Computed values

C₂H₅ adsorbed on the (111) face of rhodium already covered with 1.9 cyclopentadienyl ligands per square nanometer, 1.57 nm² cell / RPBE//rev-vdW-DF2 (remark: the same calculation in rev-vdW-DF2 missed its lab check on clean surfaces) / formation energy (reference species: CH₄(g), H₂(g)): 1.83 eV
CHC(O)CHC(CH)O/Ir(100) adsorption system / optB88-vdW//rev-vdW-DF2 (remark: the same calculation in rev-vdW-DF2 missed its lab check) / reaction energy to form it from the gases CH₄, H₂O and H₂: 4.97 eV